First-principles data

Within r2SCAN meta-GGA, the (010) surface of orthorhombic Nb2Co3Cu (Ama2, orthorhombic) (4.1 Å thick) is found to have a density of states N(E) averaged over approximately EF ± 0.2 eV of 0.863 states/eV per atom, a spin polarization P close to the Fermi level of -28.27 % and a largest on-site spin moment of 1.892 Bohr magnetons.
monoclinic La2PdRh (Pm, monoclinic) was studied in GAM (remark: doubtful: it relaxed to a cell whose proportions differ from the given one's by over 8%), where its atomic volume equals 26 Å³/atom.
Within DFT (PBEsol), the (001) surface of monoclinic NbWMo2C2 (P2_1, monoclinic) (12.1 Å thick) is found to have a density of states N(E) averaged over approximately EF ± 0.2 eV of 0.668 states/eV per atom.
P replacing N (next to 2 Mg and 4 Zr) in tetragonal MgZr3N4 (I4/mmm, tetragonal) (substitution level 1/20) was studied in HSE06 hybrid DFT, where its density of states N(E) averaged over approximately EF ± 0.4 eV equals 0.182 states/eV per atom.